| Compound | Space group | Functional | Result |
|---|---|---|---|
| LaYAl2O6 | P4/mmm | HSEsol | calculated minimum vertical band gap 4.964 eV |
| Ti3V3Al2C4 | P3m1 | DFT (PBE) | average volume per atom 11.9 Å³/atom |
| Ti5CoSb3 | P6_3/mcm | DFT (PBE) | a-axis length 8.186 Å; c lattice constant 5.452 Å |
| TaMoC2 | P4/mmm | DFT (PBEsol) | D(E) averaged from about 0.2 eV below to about 0.2 eV above E_F 0.450 states/eV per atom; avg. Fermi velocity v_F 7.015 10⁵ m/s |